formula  case  theory  remark  ΔBE(Hf 4f7/2) vs. the substrate peak [eV]
aminated (001) surface of monoclinic HfO2 with 3.8 bridging NH2 and 3.8 bridging OH groups per nm²  surface Hf atom (bonded to 5 O and N, and to O of the adsorbate; 1.2 Å below the adsorbate-free surface's top heavy atom) beside intact adsorbed acetylacetone (enol), 0.95 nm⁻² coverage  PBEsol ΔSCF on r2SCAN+rVV10 geometries  its lab check passed, but had no case like this; the surface is metastable, as it has a lower form; at best metastable, as a reacted form is lower; less sure for a transition metal in a compound  -0.03